r²SCAN gives a Ga atom (bonded to 4 O; 3.15 Å from the defect) at interstitial H (charge +1; as a hydroxyl; nearest metals Ga at 2.4 Å, Zn at 2.6 Å, Ga at 3.2 Å, In at 3.2 Å and Ga at 3.4 Å) in a-InGaZnO4 at a low density of 4.75 g/cm³ (remark: such values missed their lab check; a learned potential made the glass; includes a lasting rearrangement of the glass) a quadrupole coupling C_Q of ⁷¹Ga of -8.2 MHz and a field-gradient asymmetry η of 0.74.